We ran rev-vdW-DF2 on InI3 (space group P21/c) (biaxial ε_∥ = +1.5%, (001) plane) and found that its volume is 43.5 Å³/atom.

We ran PBE+D3 on Si3C5 (space group P-43m) (-1.5% biaxial strain in the (001) plane) and found that its volume is 9.0 Å³/atom.